Computed values

Crystal & Space group & Functional & Remark & Result \\
\hline
NaV2O4 & Pmmn & r2SCAN+U & the magnetic order is undecided & maximum atomic magnetic moment μ$_{max}$ 1.37 μ_B; saturation magnetisation μ_0M_s 0.42 T; ferromagnetic stabilization energy relative to the lowest competing magnetic order 0.0 meV per magnetic atom \\
In$_{2}$(CN$_{2}$)$_{3}$ & #167 & r2SCAN & - & maximum directional lattice thermal conductivity at room temperature from the Boltzmann transport equation with r2SCAN 6.62 W m-1 K-1 \\
Sc3Pd5 & Cmcm & r2SCAN & - & calculated energy gap 0.00 eV \\
Pd$_{2}$As & #36 & r2SCAN & - & G-modulus 32 GPa; tensile modulus 88 GPa \\